DFT results

Task: estimate the PBE+D3(BJ) result for ScSbSeTe₂ (space group R3m, #160).
Answer: a 4.077 angstrom and cell parameter along the c axis 29.31 angstrom

Q: What does EAM (force field) give for the (112̄0) face of PtAu (space group P6̄m2, #187) (6.9 Å thick film)?
A: The E_surf is 0.8 J m-2.